Computed values

[r2SCAN] WN (Pm-3m), interstitial O, most stable site, O takes a site of N and pushes that atom out, O next to 4 W, host N displaced off the lattice sites: minimum O-W distance = 2.11 Å, O–vacancy distance (vacancy on the nearest ideal N site) = 0.01 Å